DFT-r2SCAN gives cadmium mercury zinc selenide (Cd2HgZnSe4) (No. 8) ((001) in-plane biaxial strain of -1.6%) a lowest zone-centre optic mode frequency (negative when imaginary) of 20.03 cm-1.
r2SCAN-L gives intermetallic K2NaBi (No. 194) (remark: doubtful: the gap is so narrow that the bands may be inverted) a m_e* of 0.08 m_e.